a free-standing (101) film of 6 cation layers cut from polar orthorhombic (Pca21) ZrO2, polar axis c, with 3 H2O taken up on each face and 1 × (H⁺ taken off on the positive face and H⁺ added on the negative face) per 37 Å² cell
functional: r2SCAN+rVV10
remark: not checked against measurements
interlayer relaxation between cation layers 1 and 2 relative to the bulk (numbered from the positive polar surface): -9.7 %
interlayer relaxation between cation layers 2 and 3 relative to the bulk (numbered from the positive polar surface): 4.6 %
interlayer relaxation between cation layers 3 and 4 relative to the bulk (numbered from the positive polar surface): -2.4 %
interlayer relaxation between cation layers 4 and 5 relative to the bulk (numbered from the positive polar surface): 1.0 %
interlayer relaxation between cation layers 5 and 6 relative to the bulk (numbered from the positive polar surface): -1.9 %

a free-standing (-201) film of 6 cation layers cut from θ (C2/m) Al2O3, indexed on a 11.8 × 2.9 × 5.6 Å cell, 2×1 cell, with 2 HF taken up on each face per 41 Å² cell
functional: r2SCAN+rVV10
remark: not checked against measurements
surface relaxation of the metal-layer spacing d_1,2 compared with the bulk crystal (first layer outermost, mean of both surfaces): 5.1 %
surface relaxation of the metal-layer spacing d_2,3 compared with the bulk crystal (first layer outermost, mean of both surfaces): -0.4 %
surface relaxation of the metal-layer spacing d_3,4 compared with the bulk crystal (first layer outermost, mean of both surfaces): 0.8 %